Q: What does rMS-RPBEl give for GaInSrBaO$_{5}$ (Cm, no. 8) (remark: doubtful: it includes the strain energy of another functional's geometry)?
A: The energy of mixing from Ba2InGaO5 and Sr2InGaO5 in the Ima2 structure is 8.493 meV/atom.